Computed values

Formula; Case; Functional; Remark; Shortest bond from adsorbate P to surface Ru [Å]; F-P bond length within the adsorbate [Å]
PF3 adsorbed on Ru(0001) precovered with 5.9 P per nm²; 1.02 nm² cell; rev-vdW-DF2; "the surface itself rearranges; an adsorbed state may be short-lived"; 2.26; 1.58